{"compound": "Se", "space_group": "P3121", "system": "Bi substituting for Se, under -2.25% of biaxial strain in the (0001) plane, 1 in 27", "method": "GGA-PBE", "remark": "doubtful: it includes the strain energy of another functional's geometry", "substitution energy [eV]": 0.10}
{"compound": "Zr3HfCN3", "space_group": "Pmmm", "system": "W_Hf center, sublattice concentration 1/4", "method": "r2SCAN+SOC", "remark": "doubtful: it includes the strain energy of another functional's geometry", "substitution energy [eV]": 4.17}
{"compound": "VCoSi", "space_group": "F-43m", "system": "Sn substituting for Si, 1 in 8", "method": "DFT-LDA", "remark": "doubtful: it includes the strain energy of another functional's geometry", "substitution energy [eV]": 1.65}
{"compound": "InGaCu2O4", "space_group": "P-3m1", "system": "Cd_In center, sublattice concentration 1/4", "method": "MACE-MPA-0 (machine-learned potential)", "substitution energy [eV]": 1.57}
{"compound": "CoNi2Si6", "space_group": "Immm", "system": "As substituting for Si (next to 2 Co and 2 Ni), 1 in 24", "method": "GGA-PBEsol", "substitution energy [eV]": 1.14}
{"compound": "In2Sc3N5", "space_group": "C2/m", "system": "C_N center (site 1 of 3), sublattice concentration 1/15", "method": "SevenNet-l3i5 (machine-learned potential)", "substitution energy [eV]": 2.35}
{"compound": "Li4Cl3Br", "space_group": "Cmmm", "system": "Te substituting for Br, 1 in 4", "method": "GGA-PBE", "substitution energy [eV]": 3.34}
{"compound": "Si2CO2", "system": "Al_Si center in a sheet, sublattice concentration 1/8", "method": "GGA-PBEsol", "substitution energy [eV]": 1.18}